Calculated properties

Formula	Space group	System	Theory	Remark	Result
N on O's site near the interface of amorphous HfO2 on amorphous InGaZn4O7	-	5.5 Å into the amorphous HfO2 from interface 2, at a site bonded to 4 Hf, Fermi level at the VBM of amorphous InGaZn4O7, against N2 molecules and O2 molecules	HISS	one site in one model; includes a wider rearrangement of the stack; not converged with the cell's size; not checked against measurements	formation energy (charge +5) -9.09 eV; formation energy (charge +4) -6.39 eV; formation energy (charge +3) -3.30 eV; formation energy (charge +2) -0.40 eV; formation energy (charge +1) 2.62 eV
decomposition of adsorbed MoP(PF$_3$)$_2$ to adsorbed MoP(PF$_3$) and PF$_3$ over the Mo/N-terminated (001) surface of β-Mo$_2$N	-	-	rev-vdW-DF2	this method missed its lab check; the barrier may be too low, as DFT didn't follow the whole path	activation barrier from the adsorbed reactant 1.19 eV
GaN	-	Be$_\text{i}$, charge +2, C3v symmetry, local vibrational mode: the 2nd highest of 3, in a phonon gap	RPBE at r2SCAN's lattice	its lab check passed, but had no case like this	harmonic wavenumber 475 cm-1
the aqueous cleavage of the Si-Si bond of SiH(SiH3)2-SiH3 (a cluster model of silicon) by water	-	2 further explicit waters, in pure water, direct path with no adduct	LC-ωPBE-D3(BJ)/SMD//B3LYP-D4	this method missed its lab check	Gibbs energy of the reactant complex relative to the separated reactants (25 °C) 22.6 kJ/mol; Gibbs energy of the transition state relative to the separated reactants (Si-O forms, Si-Si breaks and H transfer, 25 °C) 166.1 kJ/mol; Gibbs energy of the product complex relative to the separated reactants (25 °C) -19.9 kJ/mol
Si$_{0.5}$Ge$_{0.5}$(100) with OH on the Si atom and H on the Ge atom of every dimer, alternating sides along the row	-	band of the umbrella of CH3 bonded to Si (3 modes per cell) at the reacting site after the step O-H* + SiMe3(NMe2) → O-SiMe3* + HNMe2, simulation cell of 1.2 nm²	rev-vdW-DF2	one random arrangement of the alloy; the product may have lower forms	harmonic wavenumber (intensity-weighted mean) 1232 cm-1
amorphous phase of In-Ga-Zn-O with 1:3:2 cation stoichiometry	-	Ga atom (bonded to 4 O at 1.83 to 1.90 Å), undefected host, quenched structure no. 6	LAK on r2SCAN geometries	such values missed their lab check; a learned potential made the glass	quadrupole coupling C_Q of ⁷¹Ga 12.9 MHz
amorphous In-Zn oxide (In:Zn = 1:5)	-	In atom (neighbours O at 2.11, 2.12, 2.12, 2.22 and 2.25 Å; nearest metal Zn at 3.07 Å; 3.85 Å from the defect) at an O vacancy holding one H (charge 0; as H on metal; the missing O was bonded to 1 In and 3 Zn; nearest metals Zn at 1.7 Å, Zn at 2.0 Å, Zn at 2.2 Å, In at 2.7 Å and Zn at 3.2 Å)	LAK on r2SCAN geometries	not checked against measurements; a learned potential made the glass; the isotropic part lacks core polarization	isotropic ¹¹⁵In hyperfine coupling 45.1 MHz; principal ¹¹⁵In hyperfine value (smallest in size) 41.5 MHz; principal ¹¹⁵In hyperfine value (middle in size) 41.7 MHz; principal ¹¹⁵In hyperfine value (largest in size) 52.1 MHz
amorphous phase of In-Ga-Zn-O with 2:3:1 cation stoichiometry	-	O atom (bonded to 2 In and 1 Ga; 3.32 Å from the defect) at an O vacancy holding two H (charge +2; as one H on metal and a hydroxyl; the missing O was bonded to 1 In and 2 Ga; nearest metals Ga at 1.9 Å, In at 2.1 Å, Ga at 2.5 Å, In at 3.1 Å and Ga at 3.5 Å)	r²SCAN	such values missed their lab check; a learned potential made the glass	quadrupole coupling C_Q of ¹⁷O 5.40 MHz; field-gradient asymmetry η 0.26
bare MgO(100)	-	C atom (bonded to 3 H and C; one of 6 alike) of intact adsorbed SiH2(NHtBu)2, coverage 0.71 per nm²	r2SCAN on r2SCAN+rVV10 geometries	-	Bader charge of C (ground state) 0.05 e; Bader charge of C (with the core hole, counting its charge) -1.08 e; adsorbate's gain of Bader electrons with the core hole (which overstates the charge transfer) 0.10; range of the initial-state C 1s shifts over the like atoms (highest less lowest) 0.18 eV
free-standing 1T-PtSe$_2$ monolayer with H at the Se site	-	-	r2SCAN+rVV10	such values missed their lab check	transition level below conduction band (0/-1) 0.38 eV
amorphous gallium-zinc oxide (2:1 Ga:Zn)	-	O atom (of a hydroxyl; neighbours Ga at 1.93 Å (which has 5 O), Zn at 2.18 Å (5 O), Zn at 2.24 Å (5 O); H at 0.971 Å; 0.97 Å from the defect) at interstitial H (charge +1; as a hydroxyl; nearest metals Ga at 2.3 Å, Zn at 2.6 Å, Zn at 2.6 Å, Ga at 3.0 Å and Zn at 3.3 Å), broadening = 1 eV, energy calibrated to expt. ZnO peak	LAK with a full core hole on r2SCAN geometries	such values missed their lab check; a learned potential made the glass	onset of the O K-edge absorption (where the cross-section reaches 0.25 Mb) 533.91 eV; centroid of the O K-edge absorption (over 528 to 548 eV) 539.32 eV; peak energy of the O K-edge absorption (1st of 3 peaks) 535.6 eV; peak energy of the O K-edge absorption (2nd of 3 peaks) 539.5 eV; peak energy of the O K-edge absorption (3rd of 3 peaks) 542.0 eV
germanium (100)-(2×1) surface, dimer dangling bonds each saturated by one H	-	reaction Ge-H* + ZnEt2 → Ge-Et* + ZnHEt (ligand's swap with surface hydrogen), surface supercell of 1.28 nm²	transition-state theory on rev-vdW-DF2//r2SCAN+rVV10	not checked against measurements	log10 of the rate constant of crossing the barrier in s⁻¹ (from the adsorbed state, 100 °C) -5.2; log10 of the rate constant of crossing the barrier in s⁻¹ (from the adsorbed state, 200 °C) -1.6; log10 of the rate constant of crossing the barrier in s⁻¹ (from the adsorbed state, 300 °C) 0.8; log10 of the rate constant of crossing the barrier in s⁻¹ (from the adsorbed state, 400 °C) 2.5
4H-SiC	-	Si$_\text{C}$-C$_\text{i}$ complex, 4H polytype, charge +1, spin 1/2, on the quasi-cubic site of C, about Cs symmetry, nucleus: Si with 1 C at 1.90 Å and 4 Si at 2.18 to 2.33 Å, part of the defect, 1.9 Å from the atom with the most spin	HSE06	this charge is never the stable one; the isotropic part lacks core polarization	principal ²⁹Si hyperfine value (smallest in size) 19.3 MHz; principal ²⁹Si hyperfine value (middle in size) 26.1 MHz; principal ²⁹Si hyperfine value (largest in size) 28.1 MHz
amorphous Ga$_2$O$_3$	-	O atom (bonded to 3 Ga; 3.51 Å from the defect) at an O vacancy (charge +2; the missing O was bonded to 3 Ga; nearest metals Ga at 2.1 Å, Ga at 2.2 Å, Ga at 3.0 Å, Ga at 3.1 Å and Ga at 3.3 Å)	LAK on r2SCAN geometries	such values missed their lab check; a learned potential made the glass	quadrupole coupling C_Q of ¹⁷O 5.52 MHz
the reaction Ru(dmbd)(CO)3* → Ru(CH3C(CH)C(CH2)CH3)(CO)3* + H* on Ru(0001) precovered with 7.5 NH per nm²	-	1.59 nm² cell, dmbd: 2,3-dimethylbutadiene	harmonic transition-state theory on r2SCAN+rVV10//rev-vdW-DF2	the same calculation in rev-vdW-DF2 missed its lab check on clean surfaces' barriers; the layer has a lower arrangement that the search missed; may be too fast, as any rise to the separated fragments isn't counted	log10 of the reaction probability per collision from the gas (300 °C, if the layer doesn't block it) 0.0
amorphous indium-gallium oxide (2:1 In:Ga)	-	O atom (bonded to 3 Ga; 2.42 Å from the defect) at interstitial H (charge +1; as a hydroxyl; nearest metals Ga at 2.4 Å, In at 2.6 Å, Ga at 2.7 Å, In at 2.7 Å and Ga at 2.8 Å)	r²SCAN	such values missed their lab check; a learned potential made the glass	quadrupole coupling C_Q of ¹⁷O 5.33 MHz; field-gradient asymmetry η 0.64
CHCCHCC(ads) on (Al,Ir)-terminated IrAl(110) with preadsorbed Al (15.6 nm⁻²)	-	A = 1.02 nm²	rev-vdW-DF2	the surface itself rearranges	shortest bond from adsorbate C to surface Al 1.96 Å; longest C-C bond length within the adsorbate 1.48 Å; C-H bond length within the adsorbate 1.10 Å
free-standing (111) slab of polar orthorhombic (Pca21) ZrO$_2$ with 6 cation layers	-	polar axis ∥ c, per 1×2 cell of 92 Å²: 2 OH⁻ on the positive face, 2 H⁺ on the negative face, 2 Y-for-Zr substitutions, 1 O vacancy, with Y in the surface cation layer at the positive end of the polarization	r2SCAN+rVV10	not checked against measurements	mean effective coordination number of Y 5.95; mean bond length of Y 2.311 Å; mean Bader charge of Y 2.27 e; shortest distance from Y to Y 7.28 Å; shortest distance from Y to O vacancy 3.68 Å; mean change in the bond vectors far from the dopants 0.00 Å
N(CH$_3$)$_2$(ads) → CH$_3$NCH$_2$(ads) + H(ads) on RhSi(011) (MnP structure, b < a < c), Si termination, Si precoverage 12.6 nm⁻²	-	A = 1.58 nm²	RPBE//rev-vdW-DF2	not checked against measurements; the surface itself rearranges; the search may have missed a lower arrangement of the layer	reaction energy (each species adsorbed separately) 0.01 eV
aqueous Ga-P scission with H$_3$PO$_4$ as the etching species (GaCl$_2$(H$_2$O)-PH$_2$ cluster for GaP)	-	explicit solvation by 3 further H2O, 1 mol dm⁻³ etchant, mechanism in which the metal first coordinates the new ligand	r2SCAN-D4/SMD//B3LYP-D4	this method missed its lab check; in ωB97M-V/SMD it lies below a neighboring minimum, so is no barrier from that side; includes the metal's uptake of water; the metal may hold too few waters	Gibbs energy of the third transition state relative to the separated reactants (Ga-P breaks, 25 °C) -7.5 kJ/mol
amorphous phase of In-Ga-Zn-O with 2:1:2 cation stoichiometry	-	In atom (bonded to 5 O; 3.37 Å from the defect) at interstitial H (charge -1; as H on metal; nearest metals Zn at 1.6 Å, In at 2.1 Å, In at 2.6 Å, In at 3.0 Å and In at 3.4 Å)	r²SCAN	such values missed their lab check, which had only other elements; a learned potential made the glass; usually not the lowest form at this charge	quadrupole coupling C_Q of ¹¹⁵In 126 MHz; field-gradient asymmetry η 0.76
MoSi$_2$	#139	diffusion of interstitial Co	PBEsol on r2SCAN geometries	not checked against measurements; may not be converged with the cell's size	solution energy at the highest saddle (against bulk Co) 5.43 eV
thermal ALD of Mo on Mo(321) from Mo(C6H6)2, then N2H4	-	doses: 10 Pa for 2 s then 100 Pa for 10 s, with 5 s purges	a mean-field microkinetic model on optB88-vdW//rev-vdW-DF2 (worse than guessing on published processes)	this model missed its lab check; every site acts as a step edge in the model; the precursor already loosens a ligand as it lands; the model has no sink for the precursor's carbon, so any that stays limits growth; saturation is unsure, as dense layers rebuild the surface; no growth of Mo, with solid C favoured; that may be false, as this functional puts deposition too far uphill	net Mo growth per cycle (300 °C) 0.0088 atoms/nm²
CHCCCHCHO adsorbed on the Ir (100) facet	-	-	rev-vdW-DF2	this method missed its lab check	formation energy (against CH4(g), H2O(g) and H2(g)) 5.07 eV